Computed values

According to DFT-HSE06, the (11-20) surface of ordered MgSe0.5Te0.5 (P3m1) (13.2 Å thick film) has a mean distance to the nearest neighbour of 2.597 Å, a distance between the film's outermost nuclei of 11.80 Å and a shortest distance between two atoms of 2.485 Å.

At the DFT-HSE06 level, the (001) surface of Cl4 Cs2 O2 Pu1 (C2/m) (11.8 Å thick film) shows a calculated band gap of 2.90 eV.

At the mBEEF level, a neutral Sb(i) center in ordered Sc5Sb1.5As1.5 (P-62m) (calculated in a cell of 32 atoms) shows a density of states within about 0.4 eV of the Fermi level of 0.735 states/eV per atom.

At the DFT-HSE06 level, the Sr-Ca-Au-Al compound SrCaAuAl (Amm2) shows a density of states within about 0.4 eV of the Fermi level of 0.638 states/eV per atom.

According to DFT-HSE06, Cu3 Ge2 Hg2 Na1 S8 (C2) has a volume of 21.2 Å³ per atom.

At the DFT-r2SCAN level, a neutral Sn(Sb) center in palladium tin antimonide (Pd2Sn4Sb) (R-3m) (calculated in a cell of 28 atoms) shows a density of states within about 0.4 eV of the Fermi level of 0.429 states/eV per atom.

At the DFT-PBEsol level, a Ge(As) center in Al3 As1 Sb2 (I-4m2) (site fraction 1/9) (remark: doubtful) shows a net spin moment of the cell of 0.221 μB and a largest spin moment on one atom of 0.029 μB.

According to DFT-PBEsol, the (10-11) surface of D019 WIr3 (9.7 Å thick film) has a work function of 5.02 eV.

According to MACE-MPA-0 (machine-learned potential), the Zr-Ni-Pt compound Zr2NiPt (Pmc2_1) has a bulk modulus of 137 GPa.

At the PET-OMAD-S (machine-learned potential) level, C2 Hf4 N3 Nb1 (I4mm) shows a shear modulus (Hill average) of 161.8 GPa, a Young's modulus (Hill average) of 400.8 GPa, an elastic constant C11 of 474.0 GPa, an elastic constant C12 of 207.2 GPa, an elastic constant C13 of 99.41 GPa and an elastic constant C33 of 540.0 GPa.

According to SCAN, yttrium silver zirconium sulfide (YAgZrS4) (Imma) has a hole mass (harmonic mean over directions) of 0.434 m_e.

According to HSE12+SOC, an O(N) center in Al2 C1 N1 Ta4 (P-3m1) (site fraction 1/4) has a density of states within about 0.4 eV of the Fermi level of 0.273 states/eV per atom.